Computed values

Formula; Space group; Case; Method; Remark; Lowest optical phonon at the zone centre (negative if imaginary) [cm⁻¹]
Co2PdNi; Pmmm; -; PET-OMat-S (machine-learned potential); -; 117.0
CdMnBi2; P4/nmm; -; PET-OMat-S (machine-learned potential); not the ground state; -35.94
low cristobalite (SiO2); -; +1.5% shear strain between [110] and [001]; non-SCC DFTB (tight binding); -; 31.20
B2 ScRu; Pm-3m; +3% biaxial strain in the (111) plane; DFT (LDA); -; 203.1